Within PBE0-D3(BJ), gaseous [SiH2]2 is found to have a Si-H distance (centre to ligand) of 1.480 Å, an intrinsic atomic orbital charge on the central Si of 0.14 e and a distance between the two central atoms of 2.145 Å.